At the r²SCAN level, Mn2Co3 [R-3m, #166] shows an energy lowering from the most stable collinear to a spiral spin structure of 0.0 meV per magnetic atom, a twist rate of the spin spiral of 0 ° per nm, a deviation from collinearity of the nearest mutually rotated spins in the spin spiral of 0.00 degrees and a fraction of the spin-twist energy cost canceled by competing exchange interactions of 10 %. At the r²SCAN level, MgGa2SnO6 [Pna21, #33] shows a cell volume per atom of 10.9 Å^3/atom. According to r2SCAN+U, Na2CuO2 [Immm, #71] has a ρ of 3.62 g/cm³ and a decomposition energy (negative if stable) of 16 meV per atom. According to r2SCAN+U+rVV10, NiW2O7 [P-1, #2] has a cell volume per atom of 11.2 Å^3/atom. At the r2SCAN+rVV10 level, FeScGeSe5 [P21/m, #11] shows a formation enthalpy of -0.80 eV atom⁻¹. At the r2SCAN+U level, InGaV2O6 [P-3m1] (remark: the magnetic order is undecided) shows a max. atomic moment of 1.57 μB and a μ_0M_s of 0.00 T. According to r²SCAN, SrTaVO6 [P21/c, #14] has a net magnetic moment μ of 0.00 μ_B/atom. At the r2SCAN+U level, LaLuV2O6 [P21, #4] shows a ρ of 7.31 g/cm³ and a decomposition energy (negative if stable) of 24 meV per atom. According to r²SCAN, the (11-21) surface of Ru3B [P6322] has a surface energy σ of 1.99 J/m^2. According to r2SCAN+rVV10, ScCd2Sn [P4/mmm, #123] has a formation enthalpy of -0.39 eV atom⁻¹. According to r²SCAN, CrRu3 [P63/mmc, #194] has a cell volume per atom of 13.4 Å^3/atom. At the r²SCAN level, Nb6C [P21/m, #11] shows a cell volume per atom of 16.3 Å^3/atom.